Simulation summary

1. GdRuGa3 (Pm-3m): PBE+U formation energy -0.54 eV per atom